formula	system	functional	remark	result
free pair of neutral sodium and gallium atoms	lowest electronic state found, classical scattering by the repulsive part of the potential, by centre-of-mass energy	scalar-relativistic CCSD(T)	not checked against measurements	elastic momentum-transfer cross section Q_m at 100 eV 2.82 Å²; elastic momentum-transfer cross section Q_m at 300 eV 1.68 Å²; elastic momentum-transfer cross section Q_m at 1000 eV 0.796 Å²; elastic momentum-transfer cross section Q_m at 3000 eV 0.363 Å²
an isolated pair of neutral K and I atoms	lowest electronic state found, classical scattering by the repulsive part of the potential, by centre-of-mass energy	scalar-relativistic r²SCAN	not checked against measurements	elastic momentum-transfer cross section Q_m at 100 eV 5.11 Å²; elastic momentum-transfer cross section Q_m at 300 eV 2.96 Å²; elastic momentum-transfer cross section Q_m at 1000 eV 1.46 Å²; elastic momentum-transfer cross section Q_m at 3000 eV 0.712 Å²
an isolated pair of neutral Si and Re atoms	lowest electronic state found, classical scattering by the repulsive part of the potential, by centre-of-mass energy	scalar-relativistic ωB97M-V	not checked against measurements	elastic momentum-transfer cross section Q_m at 100 eV 3.93 Å²; elastic momentum-transfer cross section Q_m at 300 eV 2.42 Å²; elastic momentum-transfer cross section Q_m at 1000 eV 1.26 Å²; elastic momentum-transfer cross section Q_m at 3000 eV 0.643 Å²
an isolated pair of neutral Ar and Br atoms	lowest electronic state found, classical scattering by the repulsive part of the potential, by centre-of-mass energy	scalar-relativistic CCSD(T)	not checked against measurements	elastic momentum-transfer cross section Q_m at 100 eV 4.10 Å²; elastic momentum-transfer cross section Q_m at 300 eV 2.40 Å²; elastic momentum-transfer cross section Q_m at 1000 eV 1.14 Å²
free pair of neutral rhenium and platinum atoms	lowest electronic state found, classical scattering by the repulsive part of the potential, by centre-of-mass energy	scalar-relativistic LDA	not checked against measurements	elastic momentum-transfer cross section Q_m at 100 eV 5.23 Å²; elastic momentum-transfer cross section Q_m at 300 eV 3.62 Å²; elastic momentum-transfer cross section Q_m at 1000 eV 2.21 Å²; elastic momentum-transfer cross section Q_m at 3000 eV 1.30 Å²
free pair of neutral rubidium and silver atoms	lowest electronic state found, classical scattering by the repulsive part of the potential, by centre-of-mass energy	scalar-relativistic PBE0	not checked against measurements	elastic momentum-transfer cross section Q_m at 100 eV 4.80 Å²; elastic momentum-transfer cross section Q_m at 300 eV 3.07 Å²; elastic momentum-transfer cross section Q_m at 1000 eV 1.74 Å²; elastic momentum-transfer cross section Q_m at 3000 eV 0.911 Å²
free pair of neutral oxygen and gold atoms	lowest electronic state found, classical scattering by the repulsive part of the potential, by centre-of-mass energy	scalar-relativistic ωB97M-V	not checked against measurements	elastic momentum-transfer cross section Q_m at 100 eV 3.00 Å²; elastic momentum-transfer cross section Q_m at 300 eV 1.85 Å²; elastic momentum-transfer cross section Q_m at 1000 eV 0.972 Å²; elastic momentum-transfer cross section Q_m at 3000 eV 0.473 Å²
free pair of neutral lanthanum and lutetium atoms	lowest electronic state found, classical scattering by the repulsive part of the potential, by centre-of-mass energy	scalar-relativistic r²SCAN	not checked against measurements	elastic momentum-transfer cross section Q_m at 100 eV 5.57 Å²; elastic momentum-transfer cross section Q_m at 300 eV 3.63 Å²; elastic momentum-transfer cross section Q_m at 1000 eV 2.09 Å²; elastic momentum-transfer cross section Q_m at 3000 eV 1.18 Å²
an isolated pair of neutral H and Ir atoms	lowest electronic state found, classical scattering by the repulsive part of the potential, by centre-of-mass energy	scalar-relativistic LDA	not checked against measurements	elastic momentum-transfer cross section Q_m at 100 eV 1.16 Å²; elastic momentum-transfer cross section Q_m at 300 eV 0.589 Å²; elastic momentum-transfer cross section Q_m at 1000 eV 0.231 Å²; elastic momentum-transfer cross section Q_m at 3000 eV 0.0854 Å²
free pair of neutral carbon and rubidium atoms	lowest electronic state found, classical scattering by the repulsive part of the potential, by centre-of-mass energy	scalar-relativistic ωB97M-V	not checked against measurements	elastic momentum-transfer cross section Q_m at 100 eV 2.59 Å²; elastic momentum-transfer cross section Q_m at 300 eV 1.45 Å²; elastic momentum-transfer cross section Q_m at 1000 eV 0.645 Å²; elastic momentum-transfer cross section Q_m at 3000 eV 0.274 Å²
free pair of neutral ruthenium and tellurium atoms	lowest electronic state found, classical scattering by the repulsive part of the potential, by centre-of-mass energy	scalar-relativistic ωB97M-V	not checked against measurements	elastic momentum-transfer cross section Q_m at 100 eV 5.39 Å²; elastic momentum-transfer cross section Q_m at 300 eV 3.49 Å²; elastic momentum-transfer cross section Q_m at 1000 eV 1.94 Å²; elastic momentum-transfer cross section Q_m at 3000 eV 1.06 Å²
free pair of neutral chlorine and iridium atoms	lowest electronic state found, classical scattering by the repulsive part of the potential, by centre-of-mass energy	scalar-relativistic CCSD(T)	not checked against measurements	elastic momentum-transfer cross section Q_m at 100 eV 4.02 Å²; elastic momentum-transfer cross section Q_m at 300 eV 2.59 Å²; elastic momentum-transfer cross section Q_m at 1000 eV 1.41 Å²; elastic momentum-transfer cross section Q_m at 3000 eV 0.727 Å²
an isolated pair of neutral Sc and Te atoms	lowest electronic state found, classical scattering by the repulsive part of the potential, by centre-of-mass energy	scalar-relativistic CCSD(T)	not checked against measurements	elastic momentum-transfer cross section Q_m at 100 eV 4.88 Å²; elastic momentum-transfer cross section Q_m at 300 eV 2.91 Å²; elastic momentum-transfer cross section Q_m at 1000 eV 1.47 Å²; elastic momentum-transfer cross section Q_m at 3000 eV 0.738 Å²
free pair of neutral tantalum atoms	lowest electronic state found, classical scattering by the repulsive part of the potential, by centre-of-mass energy	scalar-relativistic r²SCAN	not checked against measurements	elastic momentum-transfer cross section Q_m at 100 eV 4.91 Å²; elastic momentum-transfer cross section Q_m at 300 eV 3.38 Å²; elastic momentum-transfer cross section Q_m at 1000 eV 2.08 Å²; elastic momentum-transfer cross section Q_m at 3000 eV 1.25 Å²
free pair of neutral helium and lanthanum atoms	lowest electronic state found, classical scattering by the repulsive part of the potential, by centre-of-mass energy	scalar-relativistic Hartree-Fock	not checked against measurements	elastic momentum-transfer cross section Q_m at 100 eV 2.02 Å²; elastic momentum-transfer cross section Q_m at 300 eV 1.01 Å²; elastic momentum-transfer cross section Q_m at 1000 eV 0.396 Å²; elastic momentum-transfer cross section Q_m at 3000 eV 0.149 Å²
an isolated pair of neutral Te and Cs atoms	lowest electronic state found, classical scattering by the repulsive part of the potential, by centre-of-mass energy	scalar-relativistic CCSD(T)	not checked against measurements	elastic momentum-transfer cross section Q_m at 100 eV 6.51 Å²; elastic momentum-transfer cross section Q_m at 300 eV 4.00 Å²
an isolated pair of neutral Pd and Hf atoms	lowest electronic state found, classical scattering by the repulsive part of the potential, by centre-of-mass energy	scalar-relativistic Hartree-Fock	not checked against measurements	elastic momentum-transfer cross section Q_m at 100 eV 4.85 Å²; elastic momentum-transfer cross section Q_m at 300 eV 3.24 Å²; elastic momentum-transfer cross section Q_m at 1000 eV 1.93 Å²; elastic momentum-transfer cross section Q_m at 3000 eV 1.09 Å²
free pair of neutral chlorine and chromium atoms	lowest electronic state found, classical scattering by the repulsive part of the potential, by centre-of-mass energy	scalar-relativistic PBE0	not checked against measurements	elastic momentum-transfer cross section Q_m at 100 eV 3.15 Å²; elastic momentum-transfer cross section Q_m at 300 eV 1.86 Å²; elastic momentum-transfer cross section Q_m at 1000 eV 0.920 Å²; elastic momentum-transfer cross section Q_m at 3000 eV 0.421 Å²
free pair of neutral zirconium and gold atoms	lowest electronic state found, classical scattering by the repulsive part of the potential, by centre-of-mass energy	scalar-relativistic CCSD(T)	not checked against measurements	elastic momentum-transfer cross section Q_m at 100 eV 5.16 Å²; elastic momentum-transfer cross section Q_m at 300 eV 3.40 Å²
free pair of neutral krypton and zirconium atoms	lowest electronic state found, classical scattering by the repulsive part of the potential, by centre-of-mass energy	scalar-relativistic LDA	not checked against measurements	elastic momentum-transfer cross section Q_m at 100 eV 4.98 Å²; elastic momentum-transfer cross section Q_m at 300 eV 3.02 Å²; elastic momentum-transfer cross section Q_m at 1000 eV 1.57 Å²; elastic momentum-transfer cross section Q_m at 3000 eV 0.825 Å²
free pair of neutral strontium and silver atoms	lowest electronic state found, classical scattering by the repulsive part of the potential, by centre-of-mass energy	scalar-relativistic CCSD(T)	not checked against measurements	elastic momentum-transfer cross section Q_m at 100 eV 4.84 Å²; elastic momentum-transfer cross section Q_m at 300 eV 3.09 Å²; elastic momentum-transfer cross section Q_m at 1000 eV 1.77 Å²; elastic momentum-transfer cross section Q_m at 3000 eV 0.928 Å²
an isolated pair of neutral B and Xe atoms	lowest electronic state found, classical scattering by the repulsive part of the potential, by centre-of-mass energy	scalar-relativistic MP2	not checked against measurements	elastic momentum-transfer cross section Q_m at 100 eV 3.10 Å²
an isolated pair of neutral Zn and In atoms	lowest electronic state found, classical scattering by the repulsive part of the potential, by centre-of-mass energy	scalar-relativistic r²SCAN	not checked against measurements	elastic momentum-transfer cross section Q_m at 100 eV 4.43 Å²; elastic momentum-transfer cross section Q_m at 300 eV 2.84 Å²; elastic momentum-transfer cross section Q_m at 1000 eV 1.54 Å²; elastic momentum-transfer cross section Q_m at 3000 eV 0.816 Å²
free pair of neutral molybdenum and iridium atoms	lowest electronic state found, classical scattering by the repulsive part of the potential, by centre-of-mass energy	scalar-relativistic ωB97M-V	not checked against measurements	elastic momentum-transfer cross section Q_m at 100 eV 4.81 Å²; elastic momentum-transfer cross section Q_m at 300 eV 3.29 Å²; elastic momentum-transfer cross section Q_m at 1000 eV 1.97 Å²; elastic momentum-transfer cross section Q_m at 3000 eV 1.11 Å²